DFT results

Task: estimate the DFT (r2SCAN) result for tetragonal BaNi$_{8}$P$_{4}$ (space group I4/m, no. 87).
Answer: barium electric field gradient (V$_{zz}$) 12.9 ×10²¹ V/m², EFG asymmetry (Ba) 0.00, magnitude of e²qQ/h at the Ba site 73.4 MHz, highest ν$_{NQR}$(Ba) 36.7 MHz, phosphorus electric field gradient (V$_{zz}$) -2.46 ×10²¹ V/m² and EFG asymmetry (P) 0.38

Task: estimate the DFT (r2SCAN) result for rhombohedral Mg$_{2}$Pt$_{3}$Sb (space group R$\bar{3}$m, no. 166).
Answer: R at λ = 450 nm 52 %, R at λ = 550 nm 65 %, R at λ = 633 nm 66 % and R at λ = 650 nm 66 %

Task: estimate the DFT (r2SCAN) result for monoclinic Nb$_{2}$Pd$_{6}$Pt (space group C2/m, no. 12).
Answer: unscreened intraband plasma energy 3.21 eV, smallest eigenvalue of the unscreened plasma frequency tensor 2.81 eV, energy of the lowest plasmon mode 9.45 eV, solar absorptivity of the opaque material 38 %, fraction of daylight transmitted by a 10-nm-thick film 15 % and spectral width of the hyperbolic regime 0.00 eV

Task: estimate the DFT (r2SCAN) result for La3HfP4 (space group Cmmm).
Answer: unscreened plasma frequency 3.62 eV, Fermi-surface rms average of v$_{F}$ 7.17 ×10⁵ m/s, λ × ρ$_{0}$ 27.1 ×10⁻¹⁶ Ω m², lowest Drude plasma frequency 3.58 eV, plasma frequency along the direction where it is highest 3.70 eV and ρλ along the most favorable axis 26.4 ×10⁻¹⁶ Ω m²